According to r2SCAN+rVV10, K2 S6 Te1 Y2 in C2/m has a NN Te–S separation of 2.67 angstrom, a NN Y–S separation of 2.74 angstrom and a NN K–S separation of 3.17 angstrom. According to r2SCAN+rVV10, Rb1 S3 Te1 in P-1 has a nearest-neighbour S–S distance of 2.09 angstrom, a NN Te–S separation of 2.32 angstrom and a NN Rb–S separation of 3.31 angstrom. According to r2SCAN+rVV10, Br5 Hg2 Ta1 in I4mm has a NN Ta–Br separation of 2.39 angstrom and a nearest-neighbour Hg–Hg distance of 3.12 angstrom. At the r²SCAN level, VFe4Rh in Cmmm shows a nearest-neighbour Fe–Fe distance of 2.49 angstrom, a NN Fe–Rh separation of 2.56 angstrom and a NN V–Fe separation of 2.57 angstrom.